Calculated properties

compound & space group & system & method & remark & result & lab value \\
\hline
Mg2CdI6 & C2/m & - & HSE06+D3 & - & electron effective mass 0.73 mₑ & - \\
Mg$_2$CrN$_3$ & No. 15 & - & DFT (PBEsol) & - & atomic volume 10.9 Å3/atom & - \\
BaCaZrTiO6 & P4mm & - & SevenNet-0 (machine-learned potential) & - & minimum optical phonon frequency ω$_{min}$ at the Γ point (imaginary modes negative) 40.05 cm^-1 & - \\
stannite-type Cu$_2$ZnSiTe$_4$ & - & -3% uniaxial strain along [110] & HSE06 hybrid DFT & - & a 5.905 Å; lattice parameter c 12.19 Å; ρ 5.713 g/cc; mean nearest-neighbour (NN) spacing 2.558 Å; minimum first-shell distance around Si 2.530 Å; longest Si–X distance (X = first-shell neighbor) 2.541 Å & unstrained Cu2ZnSiTe4 (stannite, I-42m): density = 5.77 g/cm³ (300 K, X-ray); unstrained Cu2ZnSiTe4 (tetragonal, I-42m): a = 5.98, c = 11.78 Å \\
C$_{24}$H$_{28}$N$_2$O$_4$ & No. 15 & at 3 GPa & vdW-DF-cx & - & electron effective mass 1.34 mₑ & - \\
EuRh2 & Fd-3m & -3.6% biaxial strain in the (001) plane, other dimensions held & HSE06 hybrid DFT & - & magnetic moment per atom 2.05 Bohr magnetons per atom & - \\
Ga$_2$Si$_2$O$_7$ & No. 12 & -3.6% uniaxial strain along [001] & r2SCAN meta-GGA & - & electron effective mass 0.40 mₑ & - \\
Ba$_2$CuO$_2$ClBr & No. 107 & - & r2SCAN meta-GGA & - & density of states within about 0.2 eV of the Fermi energy 0.128 states/eV per atom & - \\
C$_4$H$_{20}$Cl$_6$Ir$_2$O$_6$ & No. 2 & -1.6% biaxial strain in the (001) plane & r2SCAN+D3(BJ)-ATM & - & elastic strain energy 0.528 meV per atom; average in-plane normal stress (+ tensile, − compressive) -0.485 GPa & - \\
Sn$_3$Si$_3$C$_8$ & No. 160 & at 6 GPa & r2SCAN meta-GGA & - & change in cell volume -3.153 % & - \\
SiSe2 & C2221 & - & AM05 & doubtful & harmonic mean of the directional hole effective masses 2.490 mₑ & - \\
C$_4$H$_5$BrN$_2$O & No. 2 & - & rVV10 & without LO-TO splitting & ω$_{max}$(Γ) 3489 cm^-1 & - \\